Crystal & Symmetry & Case & Functional & Remark & Computed E$_{g}$ bowing factor [eV] \\
\hline
Cu0.75Ag2.25AsS4 & Pmn21 & random alloy & HSE06 & - & 0.40 \\
SrScTbS$_{4}$ & Pnma, No. 62 & disordered solid solution & HSE06 & 4f levels left out & -0.01 \\